Simulation summary

## hydroxylated anatase TiO$_{2}$(001) surface (4.7 terminal OH/nm²), surface Ti atom (bonded to 6 O; 1.5 Å below the adsorbate-free surface's top heavy atom) beside intact adsorbed Si(nPr)Cl3, coverage 0.78 × 10¹⁴ cm⁻²
r2SCAN on r2SCAN+rVV10 geometries results
remark: the real surface's full reconstruction is left out; less sure, as electrons probably drifted into a level that the hole pulls down
Ti Bader charge (core-hole state, incl. hole charge): 2.14 e